{"formula": "ZB GaAs", "case": "As monovacancy neighboring a Si dopant on a Ga site (V_As–Si_Ga), total magnetic moment 0 μB for q = 0 and 1 μB for q = -1", "xc": "DD-r2SCAN", "remark": "the same atoms are lower as another defect; such values missed their lab check", "vertical photoionization energy (electron release from charge -1) [eV]": 0.60, "vertical emission energy if radiative (hole capture at charge -1) [eV]": 0.75}